DFT results

- Fe2Rh3Pt2 (C2/m): PET-OMat-S (machine-learned potential) (remark: not the ground state) G_Hill 90.59 GPa, Hill Young's modulus E_H 216.1 GPa, ν_VRH 0.193, aggregate compressional wave velocity V_P 4.175 km/s, polycrystalline shear wave velocity 2.576 km/s, Θ_D (elastic) 350.3 K
- ZrPt6Cu (P4/mmm): PET-MAD-S 1.6 (machine-learned potential) G_Hill 75.22 GPa, Hill Young's modulus E_H 199.0 GPa, c11 264.4 GPa, c12 137.4 GPa, c13 153.5 GPa, c33 270.1 GPa